Simulation summary

formula  space group  system  functional  result
ZnRh2Hf  Fm-3m  neutral H in an interstitial position, 32 atoms per supercell  r2SCAN  density of states within about 0.4 eV of the Fermi energy 0.315 states/eV per atom
tetragonal YSi2  -  -  HSE12s  density of states within about 0.4 eV of the Fermi energy 0.366 states/eV per atom
Pd9Ti2Mg  P4/mmm  -  HSE06  density of states within about 0.4 eV of the Fermi energy 0.359 states/eV per atom
epsilon-Al8Fe5  -  As at the Al position (12-fold site), 1-in-16 replacement  HSE12s  density of states within about 0.4 eV of the Fermi energy 0.259 states/eV per atom; electron spin polarization in an energy window around EF -8.30 %; total spin moment ms of the cell 24.23 μB; highest spin magnetic moment among all atomic sites 2.980 μB